Computed values

Q: What does r2SCAN+rVV10 give for C4H10Hg2O6P2 (space group P21/c)?
A: The hole mass (along b) is 2.7 m_e and the hole mass (at 2° from the normal to the ab plane) is 8.8 m_e.

Task: estimate the DFT-r2SCAN result for Zr6In2S (space group Fm-3m, cubic).
Answer: field gradient Vzz (Zr) -11.3 ×10²¹ V/m², field gradient's asymmetry (Zr) 0.00, quadrupole coupling size (Zr) 48.3 MHz, highest NQR line (Zr) 14.5 MHz, field gradient Vzz (In) 0.00 ×10²¹ V/m² and field gradient Vzz (S) 0.00 ×10²¹ V/m²

Q: What does DFT-r2SCAN give for MgIrGe2 (space group Cmcm, orthorhombic)?
A: The reflectance (450 nm) is 50 %, the reflectance (550 nm) is 47 %, the reflectance (633 nm) is 50 % and the reflectance (650 nm) is 50 %.

Task: estimate the DFT-r2SCAN result for Hf2FeGe2 (space group C2/m).
Answer: formation energy -0.57 eV per atom

Task: estimate the r2SCAN+rVV10 result for Y3SeBr7 (space group P3m1).
Answer: electron density of states mass 2.6 m_e, effective density of conduction states at 300 K 1.1e+20 per cm³, distance to the next conduction band 0.00 eV, hole mass 3.5 m_e, hole density of states mass 5.6 m_e and effective density of valence states at 300 K 3.3e+20 per cm³

Q: What does r2SCAN+rVV10 give for TlUH2F8 (space group P-1)?
A: The electron density of states mass is 23 m_e, the effective density of conduction states at 300 K is 2.8e+21 per cm³, the distance to the next conduction band of its spin is 0.01 eV, the distance to the conduction bottom of the other spin is 0.11 eV, the hole density of states mass is 29 m_e and the effective density of valence states at 300 K is 4e+21 per cm³.

Task: estimate the DFT-r2SCAN result for YHf2Pd9 (space group P4/mmm, tetragonal).
Answer: states at the Fermi level per eV per atom of its element (Y 4d) 0.14, states at the Fermi level per eV per atom of its element (Hf 5d) 0.18 and states at the Fermi level per eV per atom of its element (Pd 4d) 0.022

Q: What does DFT-r2SCAN give for BaLa3Ru (space group Amm2, orthorhombic)?
A: The net magnetic moment is 0.10 μB per atom.

Task: estimate the DFT-r2SCAN result for CaAu2Al3 (space group C2/m, monoclinic).
Answer: reflectance (450 nm) 52 %, reflectance (550 nm) 56 %, reflectance (633 nm) 63 % and reflectance (650 nm) 65 %

Q: What does r2SCAN+rVV10 give for Ag3TeS4 (space group Pmn21, orthorhombic)?
A: The resistivity times mean free path along worst axis is 335 ×10⁻¹⁶ Ω m².

Q: What does DFT-r2SCAN give for RbTl2Zn2F7 (space group I4/mmm)?
A: The electron density of states mass is 3.5 m_e, the effective density of conduction states at 300 K is 1.6e+20 per cm³, the distance to the next conduction band is 0.00 eV, the hole mass is 2.0 m_e, the hole density of states mass is 5.0 m_e and the effective density of valence states at 300 K is 2.8e+20 per cm³.

Task: estimate the DFT-r2SCAN result for BaAg4Al6 (space group P-6m2).
Answer: reflectance (450 nm) 62 %, reflectance (550 nm) 62 %, reflectance (633 nm) 68 % and reflectance (650 nm) 69 %

Q: What does DFT-r2SCAN give for VAl14 (space group P42/mnm)?
A: The width of hyperbolic range is 0.00 eV and the mean interband ε2 from 800 to 2500 nm is 111.

Task: estimate the DFT-r2SCAN result for Li2Au2GaGe (space group P-6m2, hexagonal).
Answer: electrons per atom (filled shells, Ge 4s) 1.6, band centre from the Fermi level (filled shells, Ge 4s) -8.65 eV, electrons per atom (filled shells, Ge 4p) 3.2 and band centre from the Fermi level (filled shells, Ge 4p) -3.49 eV

Q: What does DFT-r2SCAN give for Y6MgZn5 (space group Immm, orthorhombic)?
A: The permittivity at 633 nm (ε1) is 1.3 and the permittivity at 633 nm (ε2) is 18.

Q: What does r2SCAN+U give for Ra4CeMn3O12 (space group R-3m, rhombohedral)?
A: The energy above hull is 0.0 meV/atom and the density is 7.95 g/cm³.